DFT results

The band of the Si-H stretch of SiH bonded to Ge (one mode per cell) at the reacting site after the step SiH3* → SiH* + H2(g) (at two bonded surface atoms (Ge-SiH3 and Ge-H)) on Si(110) covered with hydrogen except at the reacting site (1.3 nm² cell) was studied in r²SCAN+rVV10 (remark: not checked against measurements; this method's intensities are noisy on Si and Ge, and weak ones by twofold or more; the product may have lower forms), where its out-of-plane IR intensity per cell equals 7.4 km/mol.
Within rev-vdW-DF2, the band of the antisymmetric Si-O stretch of O bonded to two Si (the higher in wavenumber of 2 such; one mode per cell) at the reacting site after the step O-H* + O-SiMe2(NMe2)* → (O)2SiMe2* + HNMe2 (earlier: SiMe2(NMe2)2 binds at O-H and loses NMe2 as HNMe2) on amorphous SiO2 with 4.1 OH/nm² (1.5 nm² cell) (remark: not checked against measurements; one small patch, and a learned potential made the glass; the product may have lower forms) is found to have an out-of-plane IR intensity per cell of 370 km/mol.